First-principles data

With r2SCAN+rVV10, we obtain for Bi$_{7}$OsSb$_{24}$S$_{48}$ (space group P1, No. 1) (remark: the magnetic order is undecided) a maximum on-site magnetic moment of 0.50 μ_B, a μ$_{0M}$ of 0.01 T and a min(E$_{non}$-FM) − E$_{FM}$ of 0.0 meV per magnetic atom. Calculations on Y$_{3}$Si$_{6}$N$_{11}$ (space group P4bm, No. 100) with r²SCAN yield a shear modulus of 102 GPa and a Young modulus of 251 GPa. Calculations on Co$_{2}$PtTe$_{6}$ (space group P$\bar{3}$1m, No. 162) with PBEsol yield a formation energy per atom of -0.30 eV atom⁻¹. Calculations on Er$_{2}$RhAl$_{4}$Ge$_{2}$ (space group I4/mmm, No. 139) with r²SCAN yield a formation energy per atom of -0.82 eV atom⁻¹. With r2SCAN+U, we obtain for NaMnCrF6 (space group P321) a bulk modulus of 59 GPa. With HSE06, we obtain for SnXe7I8F56 (space group C2/m) a calculated bandgap of 3.62 eV. Calculations on WTc2Si (space group Fm-3m) with r²SCAN yield a formation energy per atom of -0.32 eV atom⁻¹. Calculations on interstitial C in SrZn$_{2}$O$_{3}$ (space group Immm, No. 71) with r2SCAN, against HSE06's band edges yield a donor level below the CBM of 0.68 eV, an acceptor ionization energy of 2.35 eV and a deepest defect level measured from the nearest band edge of 1.16 eV. With HSE06 with spin-orbit coupling, we obtain for CsAg$_{2}$BiS$_{3}$ (space group P2$_{1}$/c, No. 14) a minimum direct gap minus fundamental gap from HSE06 with spin-orbit coupling of 0.09 eV and a spin–orbit lowering of the HSE06 gap E$_{g}$ of 0.50 eV. With HSE06 with spin-orbit coupling where it matters, over all directions, we obtain for La$_{4}$AgO$_{7}$ (space group C2/m, No. 12) (remark: without spin-orbit coupling) a m$_{e}$* of 1.04 m0. Calculations on a (411)-oriented FePd$_{8}$ surface (space group I4/mmm, No. 139) with r²SCAN yield an electron work function of 4.87 eV. Calculations on the (110) surface of Rb3Li(O2)4 (space group I4/mmm) with r²SCAN yield a surface energy σ of 0.20 J/m². Calculations on Ti$_{2}$AlN (space group P6$_{3}$/mmc, No. 194) with OFR2 yield a calculated bandgap of 0.00 eV. Measurements on it find a band gap of 0 eV (MAX phase, a metal, no gap). With r2SCAN+rVV10, we obtain for a (110)-oriented Mg$_{2}$ZnSeS$_{2}$ surface (space group Cmc2$_{1}$, No. 36) (atoms: as cut) an ionization energy (IE) calculated with a semilocal XC functional of 5.77 eV and a semi-local DFT electron affinity (EA) of 2.38 eV. With the RPA on two polymorphs (on r2SCAN's orbitals), we obtain for Heusler Ni$_{2}$ZrGa (space group Fm$\bar{3}$m, No. 225) an energy above the other polymorph in the random phase approximation of 46 meV/atom. With r2SCAN+rVV10, we obtain for a (110)-oriented CdSb$_{2}$ surface (space group I4$_{1}$22, No. 98) (remark: may be polar) a surface energy σ of 0.72 J/m². With r²SCAN, we obtain for SrCu2O3 (space group Cmmm) a calculated bandgap of 1.10 eV. Calculations on MnGaAl (space group Amm2, No. 38) with r²SCAN yield a bulk modulus of 93 GPa. With RPBE, we obtain for Ca$_{2}$Zn$_{15}$Al$_{2}$ (space group R$\bar{3}$m, No. 166) (remark: relaxed again to a volume 9% larger than its try's) an adsorption energy of atomic nitrogen at the GGA-RPBE level of 0.04 eV. With G0W0 with spin-orbit coupling, we obtain for BiSc$_{3}$(BO$_{3}$)$_{4}$ (space group R32, No. 155) a calculated bandgap of 5.20 eV. With r²SCAN, we obtain for a neutral La vacancy in LaRuGeH (space group P4/nmm, No. 129) a vacancy-induced Δμ$_{tot}$ of 0.00 μ_B. Calculations on a (001)-oriented RbGe$_{3}$As$_{3}$ surface (space group Pnma, No. 62) with r²SCAN yield a surface energy σ of 0.27 J/m². With r²SCAN, we obtain for YGa$_{2}$ (space group P6/mmm, No. 191) a net magnetic moment μ of 0.00 μB per atom. With G₀W₀@r2SCAN, we obtain for Na2HfSi2O7 (space group P-1) a calculated E$_{g}$ (G0W0) of 7.92 eV. Calculations on a (120)-oriented Sr$_{8}$Ga$_{8}$O$_{19}$ surface (space group Cm, No. 8) with r²SCAN (remark: may be polar) yield a surface energy σ of 1.16 J/m². With HSE06 with spin-orbit coupling where it matters, at 300 K, we obtain for Ga$_{5}$P$_{3}$Te$_{3}$ (space group Pmm2, No. 25) a HSE06 hole DOS mass of 0.74 m0. With r2SCAN0, we obtain for Na3LuF6 (space group R3) a net magnetic moment μ of 0.00 μB per atom. Calculations on BiSc$_{3}$S$_{6}$ (space group P2$_{1}$/m, No. 11) with r2SCAN+rVV10 yield a shear modulus of 38 GPa and a Young modulus of 99 GPa. With r2SCAN+U (on a learned potential's structures, which DFT didn't relax again where its forces were small, with any size correction from that potential's own relaxations), we obtain for CaTi$_{3}$O$_{7}$ (space group Pnma, No. 62) a diffusion barrier of interstitial copper along the most favourable path of 0.465 eV. Calculations on CuAu-I ordered In$_{0.5}$Ga$_{0.5}$As with DD-RSH-CAM with spin-orbit coupling yield a calculated E$_{g}$^dir − E$_{g}$ (DD-RSH-CAM) of 0.00 eV. Calculations on a (1$\bar{1}$0)-oriented Hf$_{3}$SnO$_{8}$ surface (space group P1, No. 1) (against: InP) with band alignment (HSE06, as a correction to r2SCAN) (remark: from the mean of two faces 0.4 eV apart; a learned potential puts a cut that couldn't be used 0.28 J/m² lower) yield a conduction-band discontinuity ΔE$_{C}$ with respect to InP (HSE06 hybrid functional) of 2.41 eV, a HSE06 valence band offset (hole barrier) from InP of 1.58 eV and a HSE06 limiting barrier height from InP at the most stable surface of 1.58 eV. With r2SCAN+U, we obtain for Ti$_{2}$VO$_{5}$ (space group Cc, No. 9) a ρ of 4.40 g cm⁻³.